Simulation summary

formula  symmetry  theory  remark  result
MnAgAs  P4/nmm  r2SCAN meta-GGA  -  volume 18 Å³/atom
BiRuO5  #1  r²SCAN+rVV10  the magnetic order is undecided  largest atomic moment 1.30 μB; magnetisation 0.00 T; lead of parallel spins over the best other order -98 meV per magnetic atom